Computed values

Q: What does PET-OMat-S (machine-learned potential) give for Pb3MgS4 (space group Pmm2)?
A: The lowest zone-centre optic mode frequency (negative when imaginary) is 31.73 cm-1.

Q: What does rVV10 give for C8H20AsLiO4 (space group C2/c) (6 GPa)?
A: The lowest zone-centre optic mode frequency (negative when imaginary) is 43.46 cm-1.

Q: What does LDA give for RbInAsH (space group P63mc)?
A: The lowest zone-centre optic mode frequency (negative when imaginary) is 44.56 cm-1.

Task: estimate the HSE06 result for La3Ni2 (space group I4/mmm).
Answer: lowest zone-centre optic mode frequency (negative when imaginary) 26.73 cm-1